crystal  space group  theory  result
rhombohedral GaBeBO4  R-3  r2SCAN, quasi-harmonic to first order  mean linear thermal expansion at 300 K by r2SCAN 2.9 10⁻⁶/K; mean linear thermal expansion from 300 to 1000 K by r2SCAN 5.3 10⁻⁶/K; mean Grüneisen parameter at 300 K by r2SCAN 0.61; thermal pressure coefficient at 300 K by r2SCAN 1.62 MPa/K
orthorhombic SnMg2GeN4  Pmn21  r²SCAN  bulk modulus 148 GPa